DFT results

When rhombohedral Pr3HfAs2F7 [R3m] is calculated with r2SCAN meta-GGA, the theoretical density is 7.02 g/cm3 and the ΔE vs. competing phases is 29 meV per atom. When Ca9In3O2 [P-3m1] is calculated with r2SCAN meta-GGA, the theoretical density is 3.40 g/cm3, the ΔE vs. competing phases is 24 meV per atom, the atomisation energy per atom is 3.48 eV/atom and the total density of states (TDOS) at EF is 0.48 per eV per atom. We ran r2SCAN meta-GGA on the (111) surface plane of L12 scandium trialuminide [Pm-3m] and found that its surface energy σ is 1.35 J m⁻². When the (001) surface plane of monoclinic Ba3Sr2Ge2N6 [C2/m] is calculated with r2SCAN meta-GGA, the surface energy σ is 0.40 J m⁻². When the (41-50) surface plane of rhombohedral Au6SnGe3Si6P12 [R3m] is calculated with r2SCAN meta-GGA (remark: perhaps lowered by a distortion), the surface energy σ is 0.92 J m⁻². When Dy2Au2In [P4/mbm] is calculated with r2SCAN meta-GGA, the minimum over directions of the r2SCAN phonon-limited resistivity ρ at 300 K is 29.18 micro-ohm cm, the r2SCAN electrical resistivity anisotropy ratio (max/min) is 2.57, the electrical resistivity due to phonon scattering at 77 K, calculated with Ziman's formula and the r2SCAN functional is 11.06 micro-ohm cm, the phonon-limited temperature coefficient of resistivity α (r2SCAN, 300 K) is 0.340 % per K, the Drude scattering time τ at 300 K is 6.4 fs and the r2SCAN plasma frequency is 3.95 eV. When monoclinic Mn2TiO6 [C2/m] is calculated with r2SCAN+U, the bulk modulus K is 178 GPa. When tetragonal Ir4Si5 [P-4c2] is calculated with r2SCAN meta-GGA, the theoretical energy band gap is 0.41 eV.